Computed values

crystal, functional, remark, E_a relative to separately adsorbed reactants [eV]
step in which adsorbed C₂H₄ and adsorbed O react to give adsorbed CH₂CH and adsorbed OH on Rh(100), r²SCAN+rVV10//rev-vdW-DF2, the same calculation in rev-vdW-DF2 missed its lab check, 1.13